Simulation summary

compound, space group, theory, remark, highest-frequency Γ mode without LO–TO splitting [cm^-1]
Co₂CuAl, "P4/mmm, tetragonal", r²SCAN, doubtful: it relaxed to a cell whose proportions differ from the given one's by over 8%; without LO-TO splitting, 338